Calculated properties

With r2SCAN+rVV10, we obtain for clean CoSi2(111) (Si-Co-Si trilayer at the surface) after uptake of 12.8 O/nm² (1.10 nm² cell) (remark: a rebuilt layer, which a real surface needn't reach) a WF of 5.07 eV and a change in surface work function compared with the surface before modification of -0.26 eV.
With ωB97M-V/SMD//B3LYP-D4, we obtain for the first intermediate in the aqueous cleavage of the Ge-O bond of Ge(OH)3-OSiH3 (a cluster model of SiGe's oxide) by acid hydrolysis with H3O⁺ (6 further explicit waters, etchant at 1 mol/L, associative path; at this point: adduct) a Wiberg bond index of the Ge–O bond to the leaving group of 0.62, an IAO partial charge of the central Ge of 1.74 e and an intrinsic atomic orbital (IAO) charge of the departing oxygen of -0.98 e.
With r2SCAN on r2SCAN+rVV10 geometries, we obtain for the adsorbed product of the step O-H* + Si2Cl6 → O-Si(SiCl3)Cl2* + HCl (SiCl3 = trichlorosilyl) on hydroxylated wurtzite ZnO(10-10) with 3.0 on-top OH, 3.0 μ-OH and 3.0 H2O per square nanometre (coverage 0.75 per nm²) (remark: the product may have lower forms) a vacuum level (VL) shift due to the adsorbate, referenced to the adsorbate-free surface of 0.48 eV.
Calculations on a lithium–arsenic defect pair (LiGa–AsN) in hexagonal gallium(III) nitride (charge +1, spin 1/2, about C1 symmetry, nucleus: Ga with 4 N at 1.91 to 2.26 Å and 1 Li at 2.51 Å, 4.02 Å from the atom with the most spin) with DD-PBE0 on HSE06 geometries (remark: a lower, rearranged state exists) yield a ⁶⁹Ga quadrupole coupling constant of 54.9 MHz and a N↑ − N↓ in the atom's Voronoi cell of 0.005 electrons.
Calculations on an O atom (bonded to 2 H, and to Ga of the surface) of intact adsorbed H2O on pristine GaAs (110) facet (coverage 0.74 per nm²) with r2SCAN ΔSCF on r2SCAN+rVV10 geometries (remark: not checked against measurements) yield a ΔEB(O 1s) relative to O bound to 2 H in H2O(g) of -1.31 eV, an O 1s CLS in the initial-state approximation, relative to O bonded to 2 H in an isolated H2O molecule of 2.18 eV and a final-state effect on the O 1s core-electron binding energy shift from O bonded to 2 H in gaseous H2O of -3.49 eV.
With transition-state theory on ωB97M-V//r2SCAN+rVV10 with a CCSD(T) cluster correction, we obtain for the reaction H(g) + F* → HF(g) (abstraction by a radical) at a surface Si atom at a step's edge on otherwise H-passivated 4H-SiC(000-1) surface with bilayer-high steps (a neighbouring Si bears H, 2.62 nm² cell) (remark: r2SCAN+rVV10 missed its lab check on barriers) a log10 of the gas-surface reaction rate in s⁻¹ per free site at a reactant gas pressure of 1 Torr and 1100 °C of -1.5, a log10 of the gas-surface reaction rate in s⁻¹ per free site at a reactant gas pressure of 1 Torr and 1350 °C of -0.3 and a log10 of the gas-surface reaction rate in s⁻¹ per free site at a reactant gas pressure of 1 Torr and 1600 °C of 0.6.
Calculations on the step CH3OH* → CH3* + OH* on the (111) surface of rhodium precovered with 1.9 (Cp) per nm² (1.57 nm² cell) with RPBE//rev-vdW-DF2 (remark: a lower path, on which other bonds change too, may exist; it binds differently on the clean surface; the clean surface's cell may differ in width) yield a ΔEa,app (covered − clean), with gas-phase reference states of 0.36 eV.
With r²SCAN, we obtain for diffusion of the pair of substitutional W and a vacancy on Al sites along the Σ5 (310)[001] symmetric tilt grain boundary in CsCl-type RhAl (remark: not checked against measurements; not relaxed in its magnetic state) a segregation energy of the defect from the RhAl lattice interior (negative = trapped at the boundary) of -1.30 eV.
With rev-vdW-DF2, we obtain for H loss from SiH3Cl* to give SiH2Cl* and H* on the Si-terminated (10-12) facet of TaSi2 already carrying 9.2 Cl adatoms per nm² (1.53 nm² cell) (remark: this method missed its lab check on clean surfaces' barriers; the surface itself rearranges; the layer rearranges into a lower form than its reference; the layer has a lower arrangement that the search missed; the barrier may be too high, as the path starts above the reactants' lowest state; counts from the reactant's rearranged layer; the top may be too high, as its layer is in a higher form than the reactant's; may include a further rebuilding of the surface; the layer is metastable) an intrinsic activation energy of the surface step, from the adsorbed reactant of 1.58 eV.
With LAK on r2SCAN geometries, we obtain for a Zn atom (bonded to 4 O; 2.45 Å from the defect) at interstitial H (charge -1; as a hydroxyl; nearest metals Zn at 2.4 Å, Ga at 2.4 Å, Zn at 2.4 Å, Zn at 2.6 Å and Ga at 3.2 Å) in amorphous GaZnO_x (Ga/Zn = 1/1) (remark: such values missed their lab check; a learned potential made the glass; metals trap two of the electrons; includes a lasting rearrangement of the glass) a ⁶⁷Zn NMR quadrupolar coupling parameter C_Q of -22.6 MHz.
Calculations on Ru (space group Fm-3m) (in tension along [210], other stresses relaxed) with RPBE (remark: past the first instability in r2SCAN) yield a true axial stress σt under 20% tensile strain of 31.9 GPa.
With DD-PBE0 on HSE06 geometries, we obtain for a nitrogen–nitrogen defect pair (NO–NO) in rock-salt magnesia (charge +1, spin 1/2, about D2h symmetry, nucleus: Mg with 4 O at 1.95 to 2.20 Å and 2 N at 1.97 Å, 1.97 Å from the atom with the most spin, mean of 2 alike) (remark: this charge is never the stable one) an e²qQ/h for ²⁵Mg of 16.2 MHz and a N↑ − N↓ in the atom's Voronoi cell of -0.003 electrons.
Calculations on polar Pca2₁ ZrO2 with cation-site fractions of 3.12% Sr and 6.25% Nb (stress-free, one quasi-random Zr29Nb2SrO64 cell) with r2SCAN+rVV10 yield an average effective coordination number of O of 3.3 and a mean bond length at O sites of 2.138 Å.
With ωB97M-V/C-PCM//B3LYP-D4, we obtain for the aqueous cleavage of the Si-Si bond of Si(SiH3)F2-SiH3 (a cluster model of silicon) by F⁻ (no further explicit waters, etchant at 1 mol/L, associative path) (remark: this method missed its lab check; with so few waters the separated reactants lie too high, so the etchant seems too reactive) a ΔGRC relative to isolated reactants (T = 25 °C) of 16.4 kJ mol⁻¹, a relative Gibbs energy of the intermediate adduct (25 °C, separated reactants taken as zero) of -94.5 kJ mol⁻¹ and a ΔG of the product complex vs. separated reactants (25 °C) of -31.3 kJ mol⁻¹.
With PBE0-D3(BJ)/SMD//B3LYP-D4 with 12 explicit outer waters, we obtain for the reaction [Pb(C2O4)(H2O)3] + C2O4²⁻ ⇌ [Pb(C2O4)2(H2O)]²⁻ + 2 H2O in aqueous solution (ligand, in any protonation state: oxalate) (remark: the same calculation in ωB97M-V/SMD missed its lab check; the method's mean absolute error on like measurements is 3.3 log units) a lg K for complex formation at 25 °C of 1.9.
Calculations on a Si atom (in ClSi; bonded to Cl, and to 3 Pd of the surface) of reacted Si2Cl6 (split into Cl3Si (on Pd), 2 × Cl (on Pd) and ClSi (on Pd)) on bare Pd(111) (coverage 0.95 per nm²) with r2SCAN ΔSCF on r2SCAN+rVV10 geometries (remark: its lab check passed, but had no case like this; other products may be lower) yield a BE(Si 2p3/2) relative to the Fermi edge with single-line experimental calibration of 100.00 eV.
Calculations on a surface Co atom (bonded to H and 9 Co, and to O of the adsorbate; 0.1 Å above the adsorbate-free surface's top heavy atom) beside the adsorbed product of the step OH* → O* + H* (earlier: OH is adsorbed alone) on bare Co(0001) (coverage 1.19 per nm²) with r2SCAN+rVV10 (remark: the product may have lower forms) yield a r(Co-H) of 1.80 Å, a min. Co-Co bond distance of 2.44 Å, a longest Co-Co bond distance of 2.56 Å and a cobalt–oxygen bond distance to the adsorbate of 1.89 Å.
Calculations on an O atom (bonded to 4 Zn; 2.52 Å from the defect) at an O vacancy (charge 0; the missing O was bonded to 3 Zn; nearest metals Zn at 1.6 Å, Zn at 1.7 Å, Zn at 2.1 Å, Zn at 3.0 Å and Zn at 3.0 Å) in a-In–Ga–Zn–O with cation ratio In:Ga:Zn = 1:1:4 with HSE06 on r2SCAN geometries (remark: such values missed their lab check; a learned potential made the glass) yield a C_Q(¹⁷O) of 1.77 MHz.
With DD-PBE0 on HSE06 geometries, we obtain for F on O's site next to Zr on Y's site in cubic Y2O3 (space group Ia-3) (charge +1, spin 1/2, on the Y site with 6 O at a mean 2.28 Å, about C1 symmetry, nucleus: Zr with 5 O at 2.06 to 2.25 Å, part of the defect and with the most spin) (remark: hardly checked against measurements for such a metal; much of the isotropic part may be the PAW potential's error; the isotropic part is numerically unsure by about 3 MHz; the orbital term is left out, and may be large; the isotropic part lacks core polarization) an isotropic component of the ⁹¹Zr hyperfine tensor of -192 MHz.
With ωB97M-V//ωB97X-D3(BJ), we obtain for gaseous Rh(iPr-amd)(C2H4) (name: (N,N'-diisopropylacetamidinato)(ethylene)rhodium) (remark: not checked against measurements) a VIE of 6.66 eV, an ionization energy (adiabatic) of 6.37 eV, an electron affinity at the fixed neutral geometry of 0.02 eV, an adiabatic electron affinity of 0.91 eV and an anion vertical electron detachment energy (VEDE) of 1.66 eV.
With harmonic transition-state theory on rev-vdW-DF2, we obtain for the dissociation of adsorbed PFO into adsorbed PO and F on Pt(111) (remark: this method missed its lab check on barriers) a decadic logarithm of the forward rate coefficient in s⁻¹ at 200 °C of 1.9, a decadic logarithm of the forward rate coefficient in s⁻¹ at 300 °C of 3.9, a decadic logarithm of the forward rate coefficient in s⁻¹ at 400 °C of 5.3 and a log10 kb (s⁻¹ per site, unit coverages) at 300 °C of 10.3.
Calculations on a Si dangling bond back-bonded to three O atoms near the Si(001)/SiO2 interface, model 2 (2.6 Å into the amorphous SiO2 from interface 1, total charge 0, reaction: Si-F + H2O → Si-OH + HF) with r²SCAN (remark: one path at one site in one model; not checked against measurements) yield an activation energy of the forward reaction of 1.54 eV, an activation energy for the reverse reaction, Ea,r of 0.82 eV and an energy change of the reaction (products minus reactants) of 0.73 eV.
With binary-encounter-Bethe (BEB) theory on G0W0 levels//ωB97X-D3(BJ), we obtain for gaseous YHCl2 (name: dichlorohydridoyttrium) (remark: not checked against measurements) a rate coefficient for ionization by electron impact (Maxwell–Boltzmann distribution, k_BT_e = 2 eV) of 3.4e-16 m³/s, a rate coefficient for ionization by electron impact (Maxwell–Boltzmann distribution, k_BT_e = 3 eV) of 3e-15 m³/s, a rate coefficient for ionization by electron impact (Maxwell–Boltzmann distribution, k_BT_e = 5 eV) of 1.9e-14 m³/s and a rate coefficient for ionization by electron impact (Maxwell–Boltzmann distribution, k_BT_e = 10 eV) of 9.5e-14 m³/s.
With PBEsol, we obtain for the Pt cluster of 3 atoms on β-Si3N4(10-10) carrying 4.5 NH2/nm² and 4.5 NH/nm² (lowest form found, unreacted with the surface) (remark: the same calculation in r2SCAN+rVV10 missed its lab check; may include a change of the surface itself; the program warned about an electronic state) an energy released per atom on forming the adsorbed cluster from free gas-phase atoms (positive if exothermic) of 4.35 eV.
Calculations on a 0°-aligned MgCl2-on-ZrS2 heterobilayer with AbC-BcA stacking order (sites lettered from the bottom, anions in capitals, strained to a common lattice) with HSE06-D3(BJ) on r2SCAN+rVV10 geometries (remark: not checked against measurements) yield a change in electrostatic potential from the bottom vacuum to the top vacuum of 40.1 mV.
With r2SCAN+rVV10, we obtain for a free-standing HfO2 slab (parent phase: polar orthorhombic Pca21, orientation: (101), cation layers: 8) (polar axis c, with 1 × (O replaced by 2 F) on each face per 36 Å² cell) (remark: not checked against measurements; the bare film is only metastable; it may have no barrier to the lower form; only metastable) a change in ionization potential relative to the bare film (from the bulk VBM, averaged over both surfaces) of 1.84 eV.
Calculations on the formation of SiH2I* and I* from SiH2I2* on the Ni/Si-terminated NiSi(111) slab with CO preadsorbed at a surface density of 8.6 nm⁻² (1.16 nm² cell) with harmonic transition-state theory on optB88-vdW//rev-vdW-DF2 (remark: the same calculation in rev-vdW-DF2 missed its lab check on clean surfaces' barriers; the layer rearranges into a higher form than its reference, and a lower one may exist) yield a base-10 logarithm of the reaction probability per incident gas molecule at 300 °C, if not blocked by the layer of -17.7.
With r2SCAN on HSE06 geometries, we obtain for Re on Ti's site in tetragonal SrTiO3 (space group I4/mcm) (charge +2, spin 1/2, about C1 symmetry, nucleus: Sr with 12 O at 2.64 to 2.94 Å, 3.43 Å from the atom with the most spin) (remark: some of the distortion may be the host's own) a ⁸⁷Sr quadrupole coupling e²Qq/h of 9.38 MHz and a N↑ − N↓ in the atom's Voronoi cell of 0.001 electrons.
With PBEsol on rescaled r2SCAN geometries, we obtain for the Co-F pair (Co on Cu's site and F on Cu's site) in copper (space group Fm-3m, #225) (108-site supercell, 2.12 Å apart, on lattice sites 2.53 Å apart, sharing 2 host neighbours) (remark: the same calculation in r2SCAN missed its lab check on indium's pairs in Cu and Ag) an E_bind (> 0 attractive, < 0 repulsive) of -0.066 eV.
With TASK, we obtain for near-interface N_O plus H in an a-Al2O3/a-In3GaZn2O8 stack (6.9 Å into the amorphous In3GaZn2O8 from interface 1) (remark: one site in one model; a metastable level in HSE06; the glass itself may hold the carrier; the same calculation in HSE06 missed its lab check) a (+1/0) charge transition level above the VBM of amorphous In3GaZn2O8 of 0.12 eV.
With LAK ΔSCF on r2SCAN geometries, we obtain for an O atom (neighbours Zn at 2.00 Å (which has 4 O), Zn at 2.03 Å (4 O), In at 2.18 Å (6 O), In at 2.40 Å (6 O)) in a-In–Ga–Zn–O with cation ratio In:Ga:Zn = 5:1:6 (defect-free, quenched sample 6) (remark: not checked against measurements; a learned potential made the glass) an oxygen 1s core-level binding energy minus its mean value in the film without defects of -0.19 eV.
With PBEsol ΔSCF on HSE06 geometries, we obtain for an O atom (bonded to 3 Zr at 2.08 to 2.19 Å; 2.8 Å from the defect's centre; 4.0 Å into the amorphous ZrO2 from the interface) at an O vacancy (charge +2; 5.5 Å into the amorphous ZrO2 from the interface) in a stack of ZrO2 on Al2O3 (both amorphous) (remark: atoms' shifts narrowly missed their lab check; one small model of the interface; includes a wider rearrangement of the stack) a defect-induced shift in the O 1s binding energy of the same atom of 0.05 eV, an initial-state term of ΔEB(O 1s) relative to the same atom in the defect-free model of -0.07 eV and a core-hole screening contribution to the O 1s shift with respect to the same atom in the absence of the defect of 0.12 eV.